amorphous SiO₂ with 4.1×10¹⁴ OH/cm², reaction Ru(tmm)(CO)3 → Ru(tmm)(CO)2* + CO (Ru(tmm)(CO)3 = tricarbonyl(trimethylenemethane)ruthenium) at a full inhibitor layer of 2,2,6,6-tetramethyl-3,5-heptanedione (enol) (bound by Hthd + OH* → C11H19O2* + H2O; 1.4 per nm²), 1.45 nm² periodic slab, gas held at 10 Pa by transition-state theory on ωB97M-V//r²SCAN+rVV10 (remark: not checked against measurements; an unconfirmed saddle; one patch of a glass that a learned potential made; the reference layer relaxed to a lower form; the separated products may be too high; the slab has a lower form; with estimated vibrations) -> log10(r_net / s⁻¹) per site at 150 °C, competing reactions neglected -17.4, log10(r_net / s⁻¹) per site at 250 °C, competing reactions neglected -14.4, log10(r_net / s⁻¹) per site at 350 °C, competing reactions neglected -12.4
ferroelectric orthorhombic (Pca2_1) Hf₀.₅Zr₀.₅O₂(111) sandwiched between short-circuited Pt(111) electrodes, 4-cation-plane slab with ordered cations, fcc Pt epitaxially strained to the slab, atomically abrupt contacts, no domain walls, zero of polarization at cubic fluorite by r²SCAN+rVV10 (remark: not checked against measurements; rough, as the film has no bulk-like middle; an electrode reconstructed) -> normalized out-of-plane polarization P/P_bulk in the middle of the film 101 %
transition state of the gas-phase abstraction Mo(N(CH3)2)4 + OH → Mo(CH3NCH2)(N(CH3)2)3 + H2O, doublet PES by ωB97X-D3(BJ) (remark: spin-contaminated) -> interatomic distance R(C-H) of the cleaving bond 1.56 Å, bond order (Mayer) of the C–H bond undergoing cleavage 0.43, r_O–H (forming bond) 1.11 Å, forming-bond O-H Mayer BO 0.61
cubic ZnTe (space group #216), Au-on-Zn substitution, each chemical potential set to the energy per atom of the pure element by r²SCAN+rVV10 with HSE06 band edges (remark: not checked against measurements) -> formation energy (E_F = E_g/2) 1.21 eV, stable charge state q at midgap E_F -1 e
the reaction CH3NH* → CH3* + NH* on Al-terminated RuAl(100) by optB88-vdW//rev-vdW-DF2 (remark: the same calculation in rev-vdW-DF2 missed its lab check) -> transition-state energy relative to the adsorbed reactant 2.21 eV
a-InZnO (In:Zn = 1:1), Zn atom (bonded to 4 O; 3.58 Å from the defect) at interstitial H (charge -1; as a hydroxyl; nearest metals Zn at 2.5 Å, In at 2.6 Å, In at 2.7 Å, Zn at 2.8 Å and In at 2.8 Å) by LAK on r²SCAN geometries (remark: such values missed their lab check; a learned potential made the glass; it may ionize in a larger cell; metals trap two of the electrons, and in HSE06 such forms are almost never as stable as charge +1; includes a lasting rearrangement of the glass) -> ⁶⁷Zn NQCC (C_Q) 26.5 MHz
N_O in amorphous Ga-Zn oxide (Ga:Zn = 1:2), O site originally coordinated by four Zn atoms at 1.96, 1.97, 1.99 and 2.00 Å by DD-PBE0 (remark: a learned potential made the glass; not checked against measurements, and a related check on crystals missed; a single hole may be bound too weakly; one site in one model) -> effective electron correlation energy (U) 1.08 eV
cubic Al (space group #225), brittle cleavage on a (111) plane containing an interstitial carbon layer, C coverage 3.63 atoms nm⁻² or 1 per 4 primitive 1×1 cells, no net cell charge, cleavage through a 2.30 Å interlayer gap by DFT-r2SCAN (remark: not checked against measurements) -> change in rigid work of separation per C atom relative to the pure crystal 0.61 eV, σ_max of the rigid traction–separation curve 14.7 GPa, peak traction change Δσ_max/σ_max,0 relative to the pure crystal 8.3 %
3C-SiC (space group #216), Y-on-C substitution by DFT-HSE06 (remark: a charge may not be stable; not checked against measurements) -> most positive stable charge 4 e
the reaction AlF2* → AlF* + F* on W(110) by harmonic transition-state theory on rev-vdW-DF2 (remark: this method missed its lab check on barriers) -> log10 of the forward rate coefficient in s⁻¹ at 200 °C 7.7, log10 of the forward rate coefficient in s⁻¹ at 300 °C 8.6, log10 of the forward rate coefficient in s⁻¹ at 400 °C 9.2, log10(k_rev/s⁻¹) at 300 °C, per site at unit coverages 10.4
C₂H₂/IrAl(110) with mixed Al/Ir termination by rev-vdW-DF2 (remark: this method missed its lab check) -> adsorption energy E_ads (negative = bound) -2.75 eV, formation energy (reference species: CH₄(g), H₂(g)) 1.75 eV
amorphous Al₂O₃ with 7.2×10¹⁴ OH/cm², reaction HfCp2Me2 → Hf(C5H5)2Me* + Me* (HfCp2Me2 = bis(cyclopentadienyl)dimethylhafnium), simulation cell cross-section 1.11 nm² by HSE06-D3(BJ)//r²SCAN+rVV10 (remark: r2SCAN+rVV10 missed its lab check on barriers; one patch of a glass that a learned potential made; other bonds change too; the slab has a lower form) -> transition-state energy relative to the separated reactants 0.08 eV
gas-phase ligand-exchange reaction MoCl₅ + AlH₃ → MoHCl₄ + AlH₂Cl by r²SCAN-D4//ωB97X-D3(BJ) (remark: not checked against measurements) -> H(products) − H(reactants) at 298 K -96.8 kJ mol⁻¹
a-InGaZnO₄ cooled at a rate of 270 × 10¹² K/s, O atom (of a hydroxyl; neighbours In at 2.12 Å (which has 6 O), In at 2.30 Å (6 O), In at 2.41 Å (4 O); H at 1.022 Å; 1.02 Å from the defect) at interstitial H (charge -1; as a hydroxyl; nearest metals Zn at 2.6 Å, In at 2.7 Å, In at 2.7 Å, In at 2.7 Å and In at 2.9 Å) by LAK ΔSCF on r²SCAN geometries (remark: a learned potential made the glass; it may ionize in a larger cell; metals trap two of the electrons, and in HSE06 such forms are almost never as stable as charge +1; without the cell's charged background, about 0.2 eV higher per unit of positive charge) -> O 1s XPS binding energy shift vs. the mean over O atoms in the defect-free film 0.55 eV
Ti(cyclo[CCHCHCHCH]) adsorbed on Si/Ti-terminated C54-TiSi2(131) (axes a < b < c) by optB88-vdW//rev-vdW-DF2 (remark: the same calculation in rev-vdW-DF2 missed its lab check) -> energy of formation from Ti(s), CH₄(g) and H₂(g) 4.02 eV
Si–O bond breaking mediated by two HF in the SiO₂ model compound SiF₃-OSiH₃ in water, with 3 extra water molecules treated explicitly, 1 mol L⁻¹ preassembled etchant, via an associative pathway by LC-ωPBE-D3(BJ)/SMD//B3LYP-D4 (remark: this method missed its lab check) -> G(reactant complex) − G(separated reactants) at 25 °C 26.5 kJ mol⁻¹, ΔG‡(TS1) vs. separated reactants (Si–F formation + H transfer, 25 °C) 31.2 kJ mol⁻¹, Gibbs energy change from the separated reactants to the first intermediate (adduct) at 25 °C 12.8 kJ mol⁻¹, Gibbs energy at 25 °C of the 2nd TS (Si–F bond formation, 2 hydrogen transfers) minus that of the separated reactants 31.7 kJ mol⁻¹, second-intermediate free energy referenced to the free reactants (adduct, 25 °C) -5.5 kJ mol⁻¹, Gibbs free energy change from the isolated reactants to the third transition state (coupled Si-O cleavage and H transfer) at 25 °C 18.6 kJ mol⁻¹
Al(CH₃)₂ClI adsorbed on θ-CuAl₂(001) with Al termination by r²SCAN+rVV10//rev-vdW-DF2 (remark: the same calculation in rev-vdW-DF2 missed its lab check) -> formation energy E_f with respect to solid aluminum and gaseous CH₄, HCl, HI and H₂ -2.82 eV
the reaction Ni(cyclo[CCHCHCHCH])(Cp)* → Ni(Cp)* + cyclo[CCHCHCHCH]* on Ni-terminated δ-Ni2Si(100) (axes b < a < c) by RPBE//rev-vdW-DF2 (remark: this method puts whole depositions too far uphill) -> energy of reaction with all species adsorbed separately 0.36 eV
bare monoclinic HfO₂(1̄11) substrate, ordered monolayer of the sulfonic acid C4H10O3S (R-SO3H → RSO3* + H*, R = butyl, H* on a surface anion), surface density 2.29 molecules per nm², 1 in each cell by rev-vdW-DF2 -> tail gauche bond count 0 per cell, ⟨N_bonds⟩ (molecule–surface) 2 per molecule, average O(molecule)–Hf(surface) bond distance 2.22 Å
a-InGaO (In:Ga = 1:2), In atom (with a share of the trapped electrons; neighbours O at 2.14, 2.18 and 2.31 Å; nearest metal Ga at 2.70 Å; 3.66 Å from the defect) at interstitial H (charge -1; as a hydroxyl; nearest metals In at 2.6 Å, In at 2.8 Å, Ga at 2.9 Å, Ga at 3.0 Å and Ga at 3.4 Å) by HSE06 ΔSCF on r²SCAN geometries (remark: not checked against measurements; a learned potential made the glass; metals trap two of the electrons, and in HSE06 such forms are almost never as stable as charge +1; without the cell's charged background, about 0.2 eV higher per unit of positive charge) -> In 3d XPS binding energy shift vs. the mean over In atoms in the defect-free film 0.29 eV
amorphous multicomponent oxide with In, Ga and Zn cations in a mole ratio of 2:1:1, O atom (of a hydroxyl; neighbours Zn at 2.01 Å (which has 4 O), In at 2.22 Å (6 O), In at 2.37 Å (7 O); H at 0.967 Å; 0.97 Å from the defect) at interstitial H (charge +1; as a hydroxyl; nearest metals Zn at 2.3 Å, In at 2.6 Å, In at 2.7 Å, In at 2.9 Å and In at 2.9 Å), 1 eV broadening applied, energy calibrant: measured ZnO peak by r²SCAN with half a core hole (remark: not checked against measurements; a learned potential made the glass) -> O K-edge absorption cross section at the 1st of 5 peaks 1.05 Mb, oxygen K-edge photoabsorption cross section at peak 2 of 5 1.04 Mb, maximum cross-section of the 3rd of 5 peaks in the O K-edge absorption spectrum 1.10 Mb, σ_peak (O K-edge, peak 4 of 5) 1.02 Mb, σ_peak (O K-edge, peak 5 of 5) 0.57 Mb
a free-standing (010) film of 6 cation layers cut from antipolar orthorhombic (Pbca) ZrO2, indexed on a 10.1 × 5.3 × 5.1 Å cell, at -3% biaxial strain, bare by r²SCAN+rVV10 (remark: not checked against measurements) -> layer-averaged bond length for cation layer 1 (layer 1 outermost, both faces averaged) 2.042 Å, layer-averaged bond length for cation layer 2 (layer 1 outermost, both faces averaged) 2.118 Å, layer-averaged bond length for cation layer 3 (layer 1 outermost, both faces averaged) 2.132 Å
Ru(acac) adsorbed on Ru(0001), acac: acetylacetonate by RPBE//rev-vdW-DF2 (remark: the same calculation in rev-vdW-DF2 missed its lab check) -> reaction energy to form it from solid ruthenium and gaseous CH₄, H₂O and H₂ 6.80 eV
hexagonal MoP (space group #187), migration of the Al interstitial by DFT-r2SCAN -> Bader charge on Al at the saddle point 1.88 e, local magnetic moment on Al in the transition state 0.0 Bohr magnetons, relaxation volume at the saddle point 15.3 Å³, nearest aluminum-phosphorus distance at the transition state 2.26 Å, nearest aluminum-molybdenum distance at the transition state 2.38 Å